With harmonic transition-state theory on r2SCAN+rVV10//rev-vdW-DF2, we obtain for the dissociation of adsorbed Cp2MoH2 into adsorbed CpMoH2 and Cp on the Mo(110) surface bearing 11.4 H per square nanometre (simulation cell of 1.75 nm² in the surface plane) (remark: the same calculation in rev-vdW-DF2 missed its lab check on clean surfaces' barriers; an adsorbate's ring lies on the surface, and has nearly left its metal; an adsorbed state may be short-lived; may be too fast, as any rise to the separated fragments isn't counted) a log10(k_1/s⁻¹), forward step, T = 200 °C of 10.1, a log10(k_1/s⁻¹), forward step, T = 300 °C of 10.5 and a log10(k_1/s⁻¹), forward step, T = 400 °C of 10.8.